DFT results

Crystal, Case, Method, Remark, Energy relative to the ferromagnetically initialized configuration [meV per V atom]
cubic PbVO3, (001)-layered antiferromagnetic order, PBE, doubtful, -0.47